Calculated properties

Task: estimate the r2SCAN+rVV10 result for VO(AsO4) (C2, #5).
Answer: formation energy per atom -1.9 eV/atom

Q: What does r2SCAN give for Tl2ZnF4 (I4/mmm, #139)?
A: The formation energy per atom is -2.2 eV/atom.

Q: What does r2SCAN give for Sr2TiSiO6 (Fm-3m)?
A: The formation energy per atom is -3.3 eV/atom.

Q: What does r2SCAN give for Sc2Cu4Si4H (P4mm, #99) (no spin)?
A: The formation energy per atom is -0.3 eV/atom.

Task: estimate the r2SCAN+rVV10 result for ZrNF (P4/nmm, #129).
Answer: formation energy per atom -2.8 eV/atom

Q: What does r2SCAN give for Ni7Sb2 (C2/m, #12)?
A: The formation energy per atom is -0.1 eV/atom.

Task: estimate the PBEsol result for gamma′-Ni3Al (Pm-3m, #221).
Answer: formation energy per atom -0.4 eV/atom
Experiment gives it a formation enthalpy of -37.6 kcal/mol, or -0.408 eV/atom (Cu3Au type).

Q: What does PBE give for MgCuGe (P4/nmm)?
A: The formation energy per atom is -0.2 eV/atom.

Q: What does PBEsol give for LaMgAlS4 (Ama2, #40)?
A: The formation energy per atom is -1.6 eV/atom.

Q: What does r2SCAN+rVV10 give for ThN2H2 (P2_1/m, #11)?
A: The formation energy per atom is -1.1 eV/atom.

Task: estimate the r2SCAN+rVV10 result for As2TeS2 (P2_1/c, #14).
Answer: formation energy per atom -0.1 eV/atom

Q: What does r2SCAN give for Hf3In2N2 (R-3m)?
A: The formation energy per atom is -1.1 eV/atom.